First-principles data

Calculations on Ba3 Pd4 Si4 in Immm, #71 with r2SCAN yield a width of hyperbolic range of 0.00 eV and a mean interband ε2 from 800 to 2500 nm of 30.

Calculations on TiNi2Cu in I4/mmm with r2SCAN yield a width of hyperbolic range of 0.03 eV and a mean interband ε2 from 800 to 2500 nm of 22.

Calculations on As1 Ba2 N1 Ni1 in P4/mmm, #123 with r2SCAN yield a width of hyperbolic range of 2.10 eV and a mean interband ε2 from 800 to 2500 nm of 3.2.

With r2SCAN, we obtain for Al1 Mn1 Ni2 in P4/mmm, #123 a width of hyperbolic range of 0.00 eV and a mean interband ε2 from 800 to 2500 nm of 24.

Calculations on Au1 Pd4 Sc5 in P4/mmm, #123 with r2SCAN yield a width of hyperbolic range of 0.00 eV and a mean interband ε2 from 800 to 2500 nm of 11.

Calculations on Al1 Au1 Ba2 Zn6 in C2/m, #12 with r2SCAN yield a width of hyperbolic range of 0.00 eV and a mean interband ε2 from 800 to 2500 nm of 44.

With r2SCAN, we obtain for Sr2Mg5Ag4 in Immm a width of hyperbolic range of 0.00 eV and a mean interband ε2 from 800 to 2500 nm of 43.

With r2SCAN, we obtain for Al3 Au1 Sc4 in P4/mmm, #123 a width of hyperbolic range of 0.00 eV and a mean interband ε2 from 800 to 2500 nm of 32.

Calculations on Au1 C2 In1 Nb4 in P-6m2, #187 with r2SCAN yield a width of hyperbolic range of 0.00 eV and a mean interband ε2 from 800 to 2500 nm of 38.

With r2SCAN, we obtain for Co1 Ni2 in I4<sub>1</sub>/amd, #141 a width of hyperbolic range of 0.00 eV and a mean interband ε2 from 800 to 2500 nm of 42.

Calculations on Ge1 P2 Pd7 in I4/mmm, #139 with r2SCAN yield a width of hyperbolic range of 0.00 eV and a mean interband ε2 from 800 to 2500 nm of 37.

With r2SCAN+rVV10, we obtain for La4 Sc1 Se8 Y3 in R-3m, #166 a width of hyperbolic range of 0.00 eV and a mean interband ε2 from 800 to 2500 nm of 5.8.